Computed values

According to ωB97X-D3(BJ), the protonolysis reaction PtCl2(CO)2 + CH3C(O)OH → Pt(CH3C(O)O)Cl(CO)2 + HCl in the gas phase (remark: a species has a lower, rearranged form) has a Pt-O bond length in the first product (bond formed by the reaction) of 2.02 angstrom, a Mayer bond index for the Pt-O bond formed in the first product of 0.59 and a charge on Pt in the first product from Hirshfeld population analysis of 0.32 e.